Calculated properties

clean Ir(111) surface, surface Ir atom (bonded to 9 Ir, and to O of the adsorbate; 0.1 Å above the adsorbate-free surface's top heavy atom; one of 3 alike) beside adsorbed atomic O, adsorbed at a surface density of 0.98 × 10¹⁴ per cm² by r2SCAN on r2SCAN+rVV10 geometries => Bader charge of Ir (ground state) 0.18 e, Bader charge of Ir (with the core hole, counting its charge) 0.02 e